Task: estimate the r²SCAN result for Ti$_6$AgGa (P$\bar{6}$m2, No. 187).
Answer: computed band gap 0.0 eV

Task: estimate the HSE06 result for Ca2PdH4 (I4/mmm).
Answer: computed band gap 0.6 eV

Q: What does LDA give for CuAt (F-43m)?
A: The computed band gap is 0.0 eV.

Q: What does HSE06 give for BeHgS$_2$ (P$\bar{4}$m2, No. 115)?
A: The computed band gap is 2.0 eV.

Task: estimate the HSE06 result for Li$_2$CdSiSeSTe$_2$ (Cm, No. 8).
Answer: computed band gap 1.7 eV

Q: What does optB88-vdW give for VZn (P2$_1$/m, No. 11) (on the lattice of VCu)?
A: The computed band gap is 0.0 eV.

Q: What does HSE06 give for Be3ZnTe4 (P-43m)?
A: The computed band gap is 2.6 eV.

Q: What does SCAN+rVV10 give for Hg4ZnSSe4 (R3m) (on the lattice of Cd4ZnSSe4)?
A: The computed band gap is 0.0 eV.

Q: What does PBEsol give for SiC (silicon carbide) (I2$_1$2$_1$2$_1$, No. 24) (at 15 GPa)?
A: The computed band gap is 0.0 eV.
Experimentally, SiC (4H, P63mc) at ambient pressure has a band gap of 3.3 eV (approximate).

Q: What does v2-sregTM give for Ir$_3$Li (P4/mmm, No. 123)?
A: The computed band gap is 0.0 eV.

Q: What does HSEsol give for CaMgLa2 (Pmm2) (remark: doubtful: it relaxed to a cell whose proportions differ from the given one's by over 8%)?
A: The computed band gap is 0.0 eV.

Task: estimate the HISS result for Pt$_3$Ni$_2$Au (P4/mmm, No. 123) (at 7.5 GPa).
Answer: computed band gap 0.0 eV